| Crystal | System | Method | Remark | +2/0 CTL relative to the Si₀.₇₅Ge₀.₂₅ VBM [eV] |
|---|---|---|---|---|
| regular silicon-silicon bond near the interface of SiO₂ on Si₀.₇₅Ge₀.₂₅(001) biaxially strained to match silicon | in the Si₀.₇₅Ge₀.₂₅, 1.4 Å away from interface 1, site bonded to 1 oxygen and 3 silicon atoms | r2SCAN | one site in one model; one charge is only metastable; the same calculation in HSE06 missed its lab check | -1.07 |